Computed values

r2SCAN gives ZnPtRhV (P4mm) a platinum electric field gradient (Vzz) of 9.40 ×10²¹ V/m² and a ηQ(Pt) of 0.00.